crystal, system, theory, remark, result
amorphous SiO2 with 4.1 OH per nm², "(1-ethyl-1,4-cyclohexadiene)(ethylbenzene)ruthenium adsorbed on a full inhibitor layer of trimethoxy(propyl)silane (bound by Si(nPr)(OMe)3 + H* → SiC5H13O2* + CH4O; 2.8 per nm²), 1.45 nm² cell, gas at 10 Pa", transition-state theory on rev-vdW-DF2//r2SCAN+rVV10, not checked against measurements; crowded by its periodic images; one patch of a glass that a learned potential made; the slab has a lower form; with estimated vibrations, "log10(equilibrium coverage) of the molecularly adsorbed species at 250 °C, as a fraction of sites and with reactions neglected -10.5"
bare Ru(0001), "trimethylaluminium adsorbed on a full inhibitor layer of acetic acid (bound by AcOH → C2H3O2* + ½ H2; 7.6 per nm²), 1.57 nm² cell, gas at 10 Pa", transition-state theory on rev-vdW-DF2//r2SCAN+rVV10, "not checked against measurements; the inhibitors move aside, over an unknown barrier; with estimated vibrations", "log10(equilibrium coverage) of the molecularly adsorbed species at 250 °C, as a fraction of sites and with reactions neglected -7.8"
amorphous Si3N4 with 4.3 NH2 and 4.3 NH per nm², "MoF6 adsorbed on a full inhibitor layer of acetic acid (bound by AcOH + NH2* → C2H3O2* + NH3; 4.3 per nm²), 1.16 nm² cell, gas at 10 Pa", transition-state theory on r2SCAN+rVV10, not checked against measurements; one patch of a glass that a learned potential made; the slab has a lower form; with estimated vibrations, "log10(equilibrium coverage) of the molecularly adsorbed species at 400 °C, as a fraction of sites and with reactions neglected -7.8"
bare (110) face of tungsten, "tetrakis(dimethylamido)hafnium adsorbed on a full inhibitor layer of 3-hexyne (bound by hexyne → C6H9* + ½ H2; 3.4 per nm²), 1.48 nm² cell, gas at 10 Pa", transition-state theory on rev-vdW-DF2//r2SCAN+rVV10, not checked against measurements; with estimated vibrations, "log10(equilibrium coverage) of the molecularly adsorbed species at 250 °C, as a fraction of sites and with reactions neglected -10.1"
amorphous Al2O3 surface bearing 7.2 OH groups per nm², "Mo(CO)6 adsorbed on a full inhibitor layer of hexanethiol (bound by HexSH + OH* → C6H13S* + H2O; 4.5 per nm²), less one molecule per cell,, 1.11 nm² cell, gas at 10 Pa", transition-state theory on rev-vdW-DF2//r2SCAN+rVV10, not checked against measurements; one patch of a glass that a learned potential made; the slab has a lower form; with estimated vibrations, "log10(equilibrium coverage) of the molecularly adsorbed species at 250 °C, as a fraction of sites and with reactions neglected -8.9"